Computed values

According to HSE06, a 2D form of BiSbSe3 has a VBM depth below vacuum of 6.0 eV.
According to PBE+D3, neutral V_Ge in ordered Ge0.25Si0.75C (space group P3m1, #156) (periodic cell with 32 atoms) (remark: doubtful: the moment doesn't fit the electron count, so bands are partly filled on this k-mesh) has a net μ_spin per cell of 0.582 Bohr magnetons and a largest single-site spin moment (m_max) of 0.408 Bohr magnetons.
According to HSE06@PBE, a (11-20) slab of strontium lead fluoride SrPbF4 (space group R-3m, #166) (d_slab = 6.2 Å) has a theoretical Eg (direct) of 5.829 eV.
At the r2SCAN level, As substituting for P in LiPF6 (space group R-3) (1 in 4) shows a cell parameter a of 4.816 Å, a cell parameter along the c axis of 12.70 Å, an average distance from the dopant site to its 6 nearest neighbors of 1.739 Å and a change in average atomic volume of 2.279 %.
According to revPBE, a (1 0 0)-oriented WGeSi surface (space group I4mm, #107) (d_slab = 8.2 Å) has an electronic density of states near the Fermi level (within about 0.2 eV) of 0.555 states/eV per atom.
According to PBEsol, neutral H_i in Ge3C (space group P3m1, #156) (periodic cell with 36 atoms) has an electronic density of states near the Fermi level (within about 0.4 eV) of 0.211 states/eV per atom.
According to PBEsol, Ge_As in platinum arsenide PtAs (space group P63/mmc, #194) (12.5% Ge doping) has an electronic density of states near the Fermi level (within about 0.4 eV) of 0.474 states/eV per atom.
According to PBE, a (10-10)-oriented MgZn2-type Ni3W2Si surface (d_slab = 8.2 Å) has an E_surf of 2.8 J/m2.
According to AM05, HgZn3Cd8S2Se10 (space group P1, #1) (remark: doubtful: it includes the strain energy of another functional's geometry) has a heat of formation of -0.6 eV per atom.
According to PBEsol, a (1 0 0)-oriented intermetallic K2Au3 surface (space group Immm, #71) (d_slab = 7.3 Å) (remark: doubtful) has an electronic density of states near the Fermi level (within about 0.2 eV) of 0.358 states/eV per atom.
At the HSE06 level, neutral H_i in A-type yttrium sesquioxide (periodic cell with 30 atoms) shows a theoretical largest gap near EF of 4.898 eV, a theoretical energy gap between occupied and unoccupied states of 0.000 eV, a net μ_spin per cell of 1 Bohr magnetons and a largest single-site spin moment (m_max) of 0.197 Bohr magnetons. Measurements on undoped Y2O3 (cubic, Ia-3) find a band gap of 5.6 eV.
At the vdW-DF-C09 level, a sheet of TiOBr (space group Pmmn) (2 layers) shows an electronic density of states near the Fermi level (within about 0.2 eV) of 0.511 states/eV per atom.